monoclinic ZrO$_2$ [No. 14], lanthanum–nitrogen defect pair (LaZr–NO), charge +3, spin 1/2, on the O site with 3 Zr at a mean 2.09 Å, about C1 symmetry, nucleus: Zr with 7 O at 2.02 to 2.30 Å and 1 N at 2.58 Å, 2.58 Å from the atom with the most spin by DD-PBE0 on HSE06 geometries (remark: the isotropic part lacks core polarization) => Zr-91 spin-dipolar hyperfine constant A$_{dip}$ (A∥ = A$_{iso}$ + 2A_dip) -1.37 MHz